Calculated properties

formula; system; theory; remark; ETS − EIS, with the adsorbed reactant as initial state [eV]; transition-state level on the energy profile, with the gas-phase reactant as zero [eV]; transition-state energy relative to that on the clean surface, both referenced to the gas phase [eV]
decomposition of surface-bound IrCl(CO)3 to surface-bound Ir(CO)3 and Cl on Ir(111) with 5.8 coadsorbed CO per nm²; simulation cell of 1.03 nm² in the surface plane; RPBE//rev-vdW-DF2; the layer rearranges into a higher form than its reference, and a lower one may exist; 0.13; 0.21; 1.66